Computed values

Compound, Symmetry, System, Theory, Remark, ⁹¹Zr Fermi contact term A_iso [MHz]
monoclinic zirconium dioxide, P21/c, "Pt substitutional on Zr (PtZr), charge -1, spin 1/2, about C1 symmetry, nucleus: Zr with 7 O at 1.99 to 2.32 Å, 3.97 Å from the atom with the most spin", r2SCAN on HSE06 geometries, hardly checked against measurements for such a metal; this charge is never the stable one; the isotropic part is numerically unsure by about 3 MHz; the isotropic part lacks core polarization; in a test radical the isotropic part was over 25% off the all-electron value, -3.20
HfZrO4 (HZO), Pc, "defect pair of an O vacancy and a La substitutional on Hf (VO–LaHf), polar orthorhombic phase, Hf and Zr in alternate (001) planes, charge -2, spin 1/2, on the O site with 2 Hf and 1 Zr at a mean 2.11 Å, about C1 symmetry, nucleus: Zr with 6 O at 2.05 to 2.38 Å, 5.06 Å from the atom with the most spin", r2SCAN on HSE06 geometries, "hardly checked against measurements for such a metal; much of the isotropic part may be the PAW potential's error; the isotropic part is numerically unsure by about 3 MHz; the orbital term is left out, and may be large; the isotropic part lacks core polarization; in a test radical the isotropic part was over 25% off the all-electron value", 20.6